We ran r2SCAN meta-GGA on MoRu5Ga4 (P4/mmm) and found that its reflection dip wavelength λ_dip is 450 nm and its reflectivity at the bottom of the spectral dip is 48 %.